We ran LAK on r2SCAN geometries on an In atom (bonded to 5 O at 2.09 to 2.36 Å) in amorphous phase of In-Ga-Zn-O with 5:1:6 cation stoichiometry (melt-quench model no. 3, without defects) (remark: such values missed their lab check, which had only other elements; a learned potential made the glass) and found that its quadrupole coupling C_Q of ¹¹⁵In is 215 MHz.
When the reaction Si-O + H2 → Si-H + H-O of one molecule with one Si-O bond in amorphous-phase SiO2 (product of attack on a representative 1.63 Å Si–O bond, attacked Si initially coordinated by 4 O, leaving O by 2 Si at 128° to that bond) is calculated with r2SCAN+rVV10 (remark: a learned potential made the glass), the Bader charge of the attacked Si is 3.12 e, the Bader charge of the leaving O is -1.47 e, the Bader charge of the molecule's attacking H is -0.66 e and the Bader charge of the transferred H is 0.65 e.
We ran rev-vdW-DF2 on the CH3 adsorbate on Cu(111) (remark: this method missed its lab check) and found that its adsorption energy (negative if bound) is -1.63 eV and its formation energy (against CH4(g) and H2(g)) is 0.83 eV.
We ran r2SCAN+rVV10 on HI on the hydroxylated (-111) facet of monoclinic-phase HfO2 bearing both terminal (2.3 nm⁻²) and bridging (2.3 nm⁻²) OH (coverage 0.76 per nm², reacted: split into I (on Hf) and H (on O), 1 I-H bond opened) (remark: not checked against measurements; other products may be lower) and found that its reactive adsorption energy from the gas (negative if exothermic) is -1.68 eV.
We ran r2SCAN+rVV10//rev-vdW-DF2 on Ru(acac)3 adsorbed on Al-terminated RuAl(100) precovered with 1.2 acac per nm² (1.61 nm² cell, acac: acetylacetonate) (remark: the same calculation in rev-vdW-DF2 missed its lab check on clean surfaces) and found that its adsorption energy (negative if bound) is -3.74 eV and its change in adsorption energy from the clean surface (positive if weaker) is -0.32 eV.
We ran PBEsol + Landauer transport on substitutional Co on the Al site at the Σ5(310)[001] symmetric tilt grain boundary of CsCl-type NiAl (segregant areal density 1.29 nm^-2) (remark: the same calculation in r2SCAN missed its lab check on pure metals' clean boundaries; the functionals differ widely on the added resistance; what a magnetic solute adds depends strongly on the functional; may not be converged) and found that its specific resistance added to the clean boundary's is 0.094 fΩ m², its specific resistance is 0.650 fΩ m², its mean electron reflection probability is 39.6 % and its Landauer conductance per area is 0.6086 ×10¹⁵ S/m².
When an O atom (bonded to 1 In and 2 Ga; 3.65 Å from the defect) at interstitial H (charge -1; as H on metal; nearest metals In at 1.8 Å, In at 1.9 Å, In at 2.6 Å, Zn at 3.2 Å and In at 3.6 Å) in melt-quenched amorphous InGaZnO4 (quench rate 270 K/ps) is calculated with LAK on r2SCAN geometries (remark: such values missed their lab check; a learned potential made the glass; usually not the lowest form at this charge), the quadrupole coupling C_Q of ¹⁷O is 5.14 MHz.
We ran DD-r2SCAN on Ag on Ge's site in diamond-cubic Ge [Fd-3m] (net spin 1 μB at charge -2 and 0 μB at charge -3) (remark: one charge would lose its carrier to a band) and found that its transition level above valence band (-2/-3) is 0.75 eV and its transition level below conduction band (-2/-3) is -0.04 eV.
We ran r2SCAN on HSE06 geometries on H_i in sinoite (Si2N2O) (charge 0, spin 1/2, about Cs symmetry, nucleus: Si with 1 O at 1.62 Å and 3 N at 1.72 to 1.73 Å, 3.32 Å from the atom with the most spin, mean of 2 alike) (remark: this charge is never the stable one; the isotropic part lacks core polarization) and found that its isotropic ²⁹Si hyperfine coupling a is 1.21 MHz and its axial ²⁹Si hyperfine coupling b (A∥ = a + 2b) is -0.39 MHz.
We ran RPBE on rescaled r2SCAN geometries on carbon trapped by the silicon vacancy in TiSi2 [Fddd, orthorhombic] (C coordinated by 3 Si and 1 Ti, vacancy formation energy included, C from CH4 releasing H2, removed Si referenced to elemental Si) (remark: not checked against measurements) and found that its solution energy (without zero-point energy) is 4.42 eV and its solution energy (with zero-point energy from r2SCAN) is 3.86 eV.
We ran B3LYP-D4/C-PCM with no outer waters on [Hg(OH)3]⁻(aq) (T-shaped, singlet) and found that its shortest bond length from Hg to hydroxide is 2.053 Å and its longest bond length from Hg to hydroxide is 2.428 Å.
When an isolated pair of neutral Mn and Xe atoms (lowest electronic state found, classical scattering by the repulsive part of the potential, by centre-of-mass energy) is calculated with scalar-relativistic PBE0 (remark: not checked against measurements), the momentum-transfer cross section (at 100 eV) is 4.66 Å², the momentum-transfer cross section (at 300 eV) is 2.86 Å², the momentum-transfer cross section (at 1000 eV) is 1.51 Å² and the momentum-transfer cross section (at 3000 eV) is 0.790 Å².
We ran DFT (r2SCAN) on interstitial hydrogen (H_i) diffusion in TiC [Fm-3m, cubic] (highest saddle point along the three-dimensional migration path, H adjacent to 4 C and 4 Ti) and found that its Bader charge of H is -0.10 e and its Bader volume of H is 2.6 Å³.
When the gas-phase dissociative electron attachment e⁻ + PCl2(SMe) → PCl2 + SMe⁻ is calculated with PBE0-D3(BJ)//ωB97X-D3(BJ) (remark: not checked against measurements), the thermochemical threshold energy at 0 K is 0.92 eV.
When the removal of one surface atom as InF3(g) on initially clean bixbyite In2O3(111) with 10.1 O atoms per nm² each replaced by 2 F (1.78 nm² surface cell) is calculated with HSE06//r2SCAN+rVV10 (remark: not checked against measurements; a rebuilt layer, which a real surface needn't reach; an upper bound), the removal energy (at the easiest site found, with any ligands taken from the surface) is 2.41 eV.
We ran DFT (r2SCAN) on a Zn atom (bonded to 4 O; 3.23 Å from the defect) at an O vacancy holding one H (charge -1; as H on metal; the missing O was bonded to 1 Ga and 2 Zn; nearest metals Ga at 1.9 Å, Zn at 2.0 Å, Zn at 2.5 Å, Zn at 3.5 Å and Zn at 3.6 Å) in amorphous phase of In-Ga-Zn-O with 1:1:4 cation stoichiometry (remark: not checked against measurements; a learned potential made the glass; metals trap two of the electrons, and in HSE06 such forms are almost never as stable as charge +1; includes a lasting rearrangement of the glass; without the cell's charged background, about 0.2 eV higher per unit of positive charge; with the core hole its sign may differ) and found that its initial-state Zn 1s binding-energy shift (relative to its element's mean in the defect-free film) is -0.02 eV and its initial-state Zn 1s binding-energy shift (relative to the same atom without the defect) is 0.13 eV.
We ran harmonic transition-state theory on rev-vdW-DF2 on the reaction BC* → B* + C* on Ni/Si-terminated NiSi(111) (remark: this method missed its lab check on barriers) and found that its log10 of the forward rate constant in s⁻¹ (200 °C) is -0.2, its log10 of the forward rate constant in s⁻¹ (300 °C) is 2.1 and its log10 of the forward rate constant in s⁻¹ (400 °C) is 3.8.
We ran RPBE-D3//r2SCAN+rVV10 on (benzene)(1,3-cyclohexadiene)ruthenium adsorbed on amorphous Al2O3 with 7.2 OH per nm² (adsorbed as the whole molecule, 0.90 per square nanometre) (remark: not checked against measurements; one small patch, and a learned potential made the glass; the surface is metastable, as it has a lower form) and found that its adsorption energy (negative if bound) is -0.98 eV.
When gaseous cyclopentanone is calculated with binary-encounter-Bethe (BEB) theory on Hartree-Fock orbitals with an ωB97M-V threshold (remark: not checked against measurements), the total electron-impact ionization cross section at 70 eV is 12.5 Å², the total electron-impact ionization cross section at 100 eV is 12.4 Å², the total electron-impact ionization cross section at 200 eV is 10.2 Å², the total electron-impact ionization cross section at 500 eV is 6.07 Å² and the total electron-impact ionization cross section at 1000 eV is 3.71 Å².
When interstitial Ag in rutile TiO2 [P42/mnm] (with the pure elements as reservoirs) is calculated with hybrid DFT (HSE06) (remark: a lower state may be missing; the guest may have taken a host atom's site; not checked against measurements), the formation energy with Fermi level at valence band top (charge +2) is 0.01 eV.
When the isolated neutral Tc–Hf diatomic system (lowest-energy state found, with respect to the isolated atoms) is calculated with scalar-relativistic CCSD(T) (remark: not checked against measurements), the interaction energy (0.4 Å apart) is 7077.5 eV, the interaction energy (0.45 Å apart) is 4948.4 eV, the interaction energy (0.5 Å apart) is 3469.8 eV, the interaction energy (0.6 Å apart) is 1818.3 eV, the interaction energy (0.7 Å apart) is 1028.1 eV and the interaction energy (0.8 Å apart) is 598.4 eV.
When the gas-phase reaction Lu(OiPr)3 → LuH(OiPr)2 + Me2CO is calculated with r2SCAN-D4//PBE0-D3(BJ) (remark: not checked against measurements; the saddle lies below the separated products), the activation enthalpy at 298 K (one step) is 96.2 kJ/mol.
When ZnO:I (P63mc, [I] = 2.6×10²¹ cm⁻³, 6.25% of O sites) (neutral dopants arranged periodically, fixed undoped r2SCAN cell, without spin-orbit interaction) is calculated with HSE06 on r2SCAN geometries (remark: this method missed its lab check), the optical effective mass along c (undoped host with as many electrons in rigid bands) is 0.538 m_e and the optical effective mass perpendicular to c (undoped host with as many electrons in rigid bands) is 0.557 m_e.
When the isolated neutral Si–Sb diatomic system (minimum-energy electronic state among those found) is calculated with scalar-relativistic r2SCAN, the energy of the next electron configuration found above the lowest (0.45 Å apart) is 0.02 eV, the energy of the next electron configuration found above the lowest (0.5 Å apart) is 0.93 eV, the energy of the next electron configuration found above the lowest (0.6 Å apart) is 0.96 eV, the energy of the next electron configuration found above the lowest (2 Å apart) is 0.75 eV and the energy of the next electron configuration found above the lowest (2.2 Å apart) is 0.16 eV.